DFT results

| compound | symmetry | functional | result |
|---|---|---|---|
| Tl2NiCoCl6 | P4/mmm, tetragonal | r2SCAN+U+rVV10 | mean atomic volume 22.6 Å³ per atom |
| InSb2Se3 | P-3m1, trigonal | r2SCAN+rVV10 | net magnetization 0.00 Bohr magnetons per atom |
| potassium nonachloroditungstate(III) | P63/m, hexagonal | HSEsol | computed lowest direct bandgap 2.23 eV; computed fundamental gap including spin–orbit effects 2.03 eV; calculated density 3.71 g/cm³; E_hull (compound itself excluded from the hull) 20 meV atom⁻¹ |
| Mn2O(CN2) | C2, monoclinic | DFT (r2SCAN) | net magnetization 0.00 Bohr magnetons per atom |